First-principles data

When the band of the wag of CH2 bonded to two C (mixed with the wag of CH2 bonded to C and N; 2 modes per cell) at the reacting site after the step O-H* + SiMe3(NC4H8) → O-SiMe2(NC4H8)* + CH4 on OH-terminated amorphous SiO₂ (4.1 OH nm⁻²) (lateral cell size 1.5 nm²) is calculated with r²SCAN+rVV10 (remark: one small patch, and a learned potential made the glass; the product may have lower forms), the band composition (share of the assigned motion) is 57 %.